Simulation summary

Task: estimate the PBEsol result for ScGaO3 (No. 155).
Answer: atomic volume 10.6 A^3/atom

Task: estimate the LDA result for CaSrZr2O6 (No. 123).
Answer: computed smallest valence-to-conduction band gap at the same k-point 3.544 eV

Q: What does HSEsol give for a sheet of SnSe2?
A: The computed band gap is 0.53 eV.

Task: estimate the PBEsol+D3(BJ) result for InGaTe2 (P-6m2).
Answer: formation energy from the elements -0.22 eV per atom

Q: What does PBEsol+D3(BJ) give for a nanosheet of Na2H6SnSe6?
A: The hole eff. mass (directional harmonic avg.) is 1.608 m0.

Q: What does r²SCAN give for LaC2 (No. 139) (on the lattice of YC2)?
A: The density of states within about 0.2 eV of the Fermi energy is 0.262 states/eV per atom and the average band velocity magnitude at E_F is 8.777 10⁵ m/s.

Q: What does optB86b-vdW give for NbWSi4 (No. 38) (+2.25% biaxial strain in the (010) plane)?
A: The density of states within about 0.2 eV of the Fermi energy is 0.603 states/eV per atom.

Task: estimate the PBE result for ZrSO5 (Pnma).
Answer: formation energy from the elements -2.23 eV per atom